Formula	Space group	System	Method	Remark	Result
Si–O bond-breaking reaction of the OH⁻ anion with the silylated oxide or low-κ film model cluster Si(OH)3-OSi(CH3)3 in water	-	microsolvated by 3 extra waters, 1 mol/L etchant, associative route	PBE0-D3(BJ)/SMD//B3LYP-D4	this method missed its lab check	maximum Gibbs energy rise from the reactants or any minimum to a later transition state at 25 °C 59.0 kJ mol⁻¹; per-bond log10 TST rate (rate in s⁻¹) for 1 M etchant at T = 25 °C 2.5
amorphous indium gallium zinc oxide with an atomic ratio of In:Ga:Zn = 2:3:1	-	O atom (bonded to 2 Ga and 2 Zn; to 1 In, 2 Ga and 1 Zn without the defect; 1.84 Å from the defect) at an O vacancy with one H 3.9 Å away (charge -1; as H on metal; the missing O was bonded to 1 In, 2 Ga and 1 Zn; the metals nearest to the vacant site are Zn at 1.5 Å, Ga at 1.8 Å, Ga at 2.1 Å, Zn at 2.6 Å and In at 3.6 Å)	HSE06 on r2SCAN geometries	such values missed their lab check; a learned potential made the glass; metals trap two of the electrons, and in HSE06 such forms are almost never as stable as charge +1	¹⁷O quadrupole coupling C_Q (eQV_zz/h) 2.80 MHz
the gas-phase ligand exchange TiBr4 + TiCl4 → TiBr3Cl + TiBrCl3	-	-	ωB97M-V//ωB97X-D3(BJ)	not checked against measurements	ΔH of reaction at 298 K 0.1 kJ mol⁻¹; Gibbs free energy change for the reaction at 100 °C and 1 bar -9.2 kJ mol⁻¹; Gibbs free energy change for the reaction at 200 °C and 1 bar -11.8 kJ mol⁻¹; Gibbs free energy change for the reaction at 300 °C and 1 bar -14.4 kJ mol⁻¹; Gibbs free energy change for the reaction at 400 °C and 1 bar -17.0 kJ mol⁻¹
4H-SiC	-	As_Si-Cl_C complex, 4H polytype, charge -1, spin 1/2, on the hexagonal site of C and the hexagonal site of Si, about C1 symmetry, nucleus: As with 3 C at 1.91 Å and 3 Si at 2.52 to 2.53 Å, part of the defect, 4.18 Å from the atom with the most spin	PBEsol on HSE06 geometries	-	⁷⁵As nuclear quadrupole coupling constant -177 MHz; atomic spin population (Voronoi partitioning) 0.000 electrons
F-43m phase of ZnTe with N-for-Te substitution at 6.25% of the Te positions (doping level 1.1×10²¹ cm⁻³)	-	regular array of uncharged dopant atoms, r2SCAN+rVV10-optimized cell of the undoped host, spin-orbit effects omitted	TASK on r2SCAN geometries	the same calculation in HSE06 missed its lab check	Burstein–Moss shift ΔEBM (undoped host, rigid bands, same hole concentration) 0.452 eV; optical effective mass m*_opt (undoped host, rigid bands, same hole concentration) 0.537 m0; unscreened ħω_p (undoped host, rigid bands, same hole concentration) 1.69 eV
Ge1 Te1	R3m	polar rhombohedral structure, in biaxial tension in (10-10), equal strains in the plane, free along its normal	DFT-r2SCAN	past the first instability in r2SCAN	strain energy Es at biaxial strain ε = 18% 179.2 meV per atom; strain energy Es at biaxial strain ε = 20% 206.7 meV per atom; strain energy Es at biaxial strain ε = 22% 233.5 meV per atom
gas-phase ligand exchange between GeH2Cl2 and BH3 to form GeH3Cl and BH2Cl	-	-	transition-state theory with Eckart tunneling on PBE0-D3(BJ)//ωB97X-D3(BJ)	not checked against measurements	log10 rate constant (cm3 molecule-1 s-1, 100 °C, high-P limit) -15.9; log10 rate constant (cm3 molecule-1 s-1, 200 °C, high-P limit) -15.3; log10 rate constant (cm3 molecule-1 s-1, 300 °C, high-P limit) -14.9; log10 rate constant (cm3 molecule-1 s-1, 400 °C, high-P limit) -14.6
AlN(10-10) with 1 ML NH2 atop surface Al and 1 ML H atop surface N (one per site)	-	band of the rock of NH2 bonded to Al (2 modes per cell) at the reacting site before the step N-H* + Hf(NEtMe)4 → N-Hf(NEtMe)3* + HNEtMe, 0.9 nm² per periodic cell	r2SCAN+rVV10	not checked against measurements; less sure, as it couples to atoms that were held	IIR per cell (E ⊥ surface) 5.2 km/mol
melt-quenched amorphous InGaZnO4 (quench rate 270 K/ps)	-	O atom (bonded to 2 In and 2 Zn; 3.89 Å from the defect) at two interstitial H from a split H2 (charge 0; as one H on metal and a hydroxyl; the metals nearest to either H are Zn at 1.7 Å, In at 2.1 Å, Zn at 2.5 Å, Zn at 2.5 Å and In at 2.7 Å)	DFT-r2SCAN	such values missed their lab check; a learned potential made the glass	¹⁷O quadrupole coupling C_Q (eQV_zz/h) 4.01 MHz; EFG tensor asymmetry 0.44
Si(100)-(2×1):F with F–Si–Si–F dimers	-	N atom (in C6H18N3Sn; bonded to 2 C and Sn; one of 3 alike) of reacted Sn(NMe2)4 (split into C6H18FN3Sn (with F from the slab, with no bond to the surface) and C2H6N (on Si)), θ = 0.85 nm⁻²	PBEsol ΔSCF on r2SCAN+rVV10 geometries	its lab check passed, but had no case like this; other products may be lower	N 1s binding energy (referenced to the vacuum level of the adsorbate-free surface, calibrated to one measured line) 404.15 eV
single Ni atom adsorbed on a free-standing 2H-MoS2 monolayer at +4% biaxial strain	-	-	rev-vdW-DF2	-	ground-state charge for electron chemical potential at midgap 0.00 e
HBr on the (111) face of fluorinated bixbyite In2O3 with 10.1 F/nm²	-	coverage 0.56 per nm², reacted: split into Br (on In) and H (on F), 1 Br-H bond opened	RPBE-D3//r2SCAN+rVV10	not checked against measurements; one of several forms of this termination; other products may be lower	reactive adsorption energy from the gas (negative if exothermic) -1.43 eV
NH2 on H-covered GaN(0001) where H occupies 3/4 of the top-layer Ga atoms	-	coverage 0.95 per nm², reacted: NH3 (with H from the surface, on Ga)	RPBE-D3//r2SCAN+rVV10	not checked against measurements; the slab has an unscreened polarization field; other products may be lower	reactive adsorption energy from the gas (negative if exothermic) -3.02 eV
amorphous In-Ga-Zn oxide (In:Ga:Zn = 1:3:6)	-	H atom (neighbours Zn at 1.64 Å (which has 3 O), Zn at 1.70 Å (3 O); nearest O at 2.42 and 2.64 Å) at interstitial H (charge -1; as H on metal; nearest metals Zn at 1.6 Å, Zn at 1.7 Å, Zn at 2.9 Å, Zn at 3.1 Å and Zn at 3.2 Å)	HSE06 on r2SCAN geometries	such values missed their lab check, which had only other elements; a learned potential made the glass; usually not the lowest form at this charge; includes a lasting rearrangement of the glass; the sign means little, as η is near 1	²H quadrupole coupling constant C_Q 0.047 MHz; EFG tensor asymmetry 0.96
amorphous GaZnO_x (Ga/Zn = 2/1)	-	O atom (neighbours Ga at 1.86 Å (which has 5 O), Ga at 1.87 Å (4 O), Ga at 1.94 Å (4 O)), quenched sample no. 3, free of defects	r2SCAN ΔSCF	not checked against measurements; a learned potential made the glass	O 1s binding energy relative to the average for oxygen in the defect-free film 0.44 eV
intergranular diffusion of phosphorus along the Σ5(210)[001] symmetrical tilt boundary of bcc molybdenum	-	-	DFT-r2SCAN	this method missed its lab check	E(substitutional P) − E(most stable P state there) 0.00 eV; relative energy of the substitutional P–vacancy pair on Mo sites, referenced to the most stable P state there 1.43 eV
B1 PbS	-	point defect Fe_i	r2SCAN+rVV10	a lower state may be missing	number of unpaired electrons (q = +3) 5; number of unpaired electrons (q = +2) 4; number of unpaired electrons (q = +1) 3; local magnetic moment on the Fe atom in charge state +3, within its PAW sphere 3.56 Bohr magnetons; local magnetic moment on the Fe atom in charge state +2, within its PAW sphere 3.24 Bohr magnetons; local magnetic moment on the Fe atom in charge state +1, within its PAW sphere 2.90 Bohr magnetons
[Cd(C2H7O7P2)(H2O)4]⁺(aq) = [Cd(C2H6O7P2)(H2O)4](aq) + H⁺(aq)	-	ligand, in any protonation state: 1-hydroxyethane-1,1-diphosphonate	ωB97M-V/C-PCM//B3LYP-D4 with no outer waters and a literature proton hydration energy	the same calculation in ωB97M-V/SMD missed its lab check	−log₁₀ Ka (T = 25 °C) -6.1
cubic Y2O3	-	point defect Sn_Y, charge -2, spin 1/2, on the Y site with 6 O at a mean 2.28 Å, about C3 symmetry, nucleus: Sn with 3 O at 2.39 to 2.40 Å, part of the defect and with the most spin	DD-PBE0 on HSE06 geometries	this charge is never the stable one; the isotropic part lacks core polarization	Fermi contact term of the ¹¹⁹Sn hyperfine interaction 762 MHz; anisotropic ¹¹⁹Sn hyperfine coupling constant b (A∥ = a + 2b) -433 MHz
substitutional Nb at a site 5.4 Å below the Cu(100) surface	-	-	RPBE on rescaled rev-vdW-DF2 geometries	the same calculation in rev-vdW-DF2 missed its lab check on pure metals	E_sub (Nb replacing Cu, solid Nb and Cu as references) 1.07 eV
O vacancy close to the o-Hf0.5Zr0.5O2(100)/a-Al2O3 heterointerface	-	0.8 Å into the orthorhombic Hf0.5Zr0.5O2 from interface 1, total charge +1, reaction: H in the O vacancy → the vacancy + H on a nearby anion	DFT-HSE06	one path at one site in one model; a higher saddle may be missing; not checked against measurements	ETS − EIS 3.71 eV
Al1 N1 Ti2	P6_3/mmc	V_Ti–B complex, 4 Al and 5 Ti around B, after a single Al atom has migrated from its regular site to one normally occupied by Ti	DFT-r2SCAN	-	shortest B-Al interatomic distance 2.46 Å; shortest B-Ti interatomic distance 2.53 Å; off-center displacement of B from the vacancy at the nearest ideal Al site 0.67 Å
nickel atom replacing rhodium at the Σ3 [1-10](112) symmetric tilt grain boundary in RhAl of CsCl type	-	one segregated atom for every 0.87 nm² of boundary	RPBE	not checked against measurements	min E_seg vs. substitutional solute in bulk RhAl (E_seg < 0: segregation favored) -0.36 eV
gaseous CClBr2I	-	name: dibromochloroiodomethane	binary-encounter-Bethe (BEB) theory on G0W0 levels//ωB97X-D3(BJ)	not checked against measurements	Maxwellian EII rate coefficient at kT_e = 2 eV 6.7e-16 m³/s; Maxwellian EII rate coefficient at kT_e = 3 eV 5.4e-15 m³/s; Maxwellian EII rate coefficient at kT_e = 5 eV 3.3e-14 m³/s; Maxwellian EII rate coefficient at kT_e = 10 eV 1.5e-13 m³/s